With r2SCAN molecular dynamics, we obtain for the recoil ejection of Al from the surface of non-crystalline Al2O3 with OH, in reconstructed form (20.33 eV Al recoil perpendicular to and away from the surface, site 3.04 Å below the outermost atom, 4 Al–O surface bonds, cell area 1.11 nm², 0 K, one run) (remark: a learned potential made the glass) an attractive force drawing Al back to the surface after 4.53 fs of 4.34 eV/Å, an attractive force drawing Al back to the surface after 9.34 fs of 6.53 eV/Å, an attractive force drawing Al back to the surface after 13.73 fs of 6.98 eV/Å, an attractive force drawing Al back to the surface after 19.75 fs of 6.90 eV/Å, an attractive force drawing Al back to the surface after 26.98 fs of 3.57 eV/Å and an attractive force drawing Al back to the surface after 33.96 fs of 2.69 eV/Å.